DFT results

We ran r2SCAN meta-GGA on Nb5Co [Cmmm] and found that its density ρ is 8.70 g/cm³, its E_hull (compound itself excluded from the hull) is 91 meV per atom, its atomisation energy per atom is 6.08 eV atom⁻¹ and its Fermi-level density of states is 0.89 per eV per atom.
We ran r2SCAN meta-GGA on In4As3N [P-43m] and found that its density ρ is 5.87 g/cm³, its E_hull (compound itself excluded from the hull) is 141 meV per atom, its atomisation energy per atom is 3.05 eV atom⁻¹ and its Fermi-level density of states is 0.04 per eV per atom.
We ran rev-vdW-DF2 on BaPt intermetallic [P63/mmc] and found that its density ρ is 9.16 g/cm³, its E_hull (compound itself excluded from the hull) is -23 meV per atom and its Fermi-level density of states is 0.25 per eV per atom.
When LiBa16Ag7Sc8O32 [I4/mmm] is calculated with r2SCAN meta-GGA, the density ρ is 5.59 g/cm³, the E_hull (compound itself excluded from the hull) is 11 meV per atom and the atomisation energy per atom is 5.50 eV atom⁻¹.
We ran r2SCAN meta-GGA on the niobium silicide NbSi [Immm] and found that its density ρ is 6.03 g/cm³, its E_hull (compound itself excluded from the hull) is 126 meV per atom, its atomisation energy per atom is 6.08 eV atom⁻¹ and its Fermi-level density of states is 0.16 per eV per atom.
When SnGeS4 [I-4] is calculated with r2SCAN meta-GGA, the density ρ is 3.33 g/cm³, the E_hull (compound itself excluded from the hull) is 40 meV per atom and the atomisation energy per atom is 3.57 eV atom⁻¹.
We ran r2SCAN meta-GGA on the magnesium nickel indium fluoride Mg7NiIn8F40 [P-1] and found that its density ρ is 4.32 g/cm³, its E_hull (compound itself excluded from the hull) is 23 meV per atom and its atomisation energy per atom is 4.41 eV atom⁻¹.
When the strontium calcium iodide SrCaI4 [P2/m] is calculated with r2SCAN+rVV10, the density ρ is 4.12 g/cm³, the E_hull (compound itself excluded from the hull) is 11 meV per atom and the atomisation energy per atom is 3.55 eV atom⁻¹.
When Pt2Si [I4/mmm] is calculated with DFT (PBEsol), the density ρ is 15.14 g/cm³, the E_hull (compound itself excluded from the hull) is -75 meV per atom and the Fermi-level density of states is 0.25 per eV per atom. In experiments on it, the density is 16.268 g/cm³ (X-ray).
When YNiAl4 [Cmcm] is calculated with r2SCAN meta-GGA, the density ρ is 4.15 g/cm³, the E_hull (compound itself excluded from the hull) is -3 meV per atom, the atomisation energy per atom is 4.44 eV atom⁻¹ and the Fermi-level density of states is 0.32 per eV per atom.
When magnesium metasilicate post-perovskite is calculated with r2SCAN meta-GGA, the density ρ is 4.10 g/cm³, the E_hull (compound itself excluded from the hull) is 246 meV per atom and the atomisation energy per atom is 5.80 eV atom⁻¹. When MgSiO3 (enstatite, Pbca) is measured, the density is 3190 kg/m³.
When Ca4MgAl2Si3O14 [P1] is calculated with r2SCAN+rVV10, the density ρ is 3.04 g/cm³, the E_hull (compound itself excluded from the hull) is 46 meV per atom and the atomisation energy per atom is 6.31 eV atom⁻¹. In experiments on Ca4MgAl2Si3O14 (melilite, P-421m), the density is 2.95 g/cm³.
We ran HSE06 hybrid DFT on Ag8Ga7SbO16 [R-3m] (spin polarisation off) and found that its density ρ is 7.10 g/cm³.
We ran r2SCAN+rVV10 on YZrSn intermetallic [P4/nmm] and found that its density ρ is 6.36 g/cm³, its E_hull (compound itself excluded from the hull) is -8 meV per atom, its atomisation energy per atom is 5.33 eV atom⁻¹ and its Fermi-level density of states is 0.65 per eV per atom.
We ran r2SCAN+rVV10 on the nickel bismuth telluride Ni2BiTe [P-6m2] and found that its density ρ is 10.22 g/cm³, its E_hull (compound itself excluded from the hull) is 26 meV per atom, its atomisation energy per atom is 3.82 eV atom⁻¹ and its Fermi-level density of states is 0.62 per eV per atom.
When BaAg3Cd2 [Cmmm] is calculated with r2SCAN meta-GGA, the density ρ is 7.86 g/cm³, the E_hull (compound itself excluded from the hull) is 0 meV per atom, the atomisation energy per atom is 2.36 eV atom⁻¹ and the Fermi-level density of states is 0.40 per eV per atom.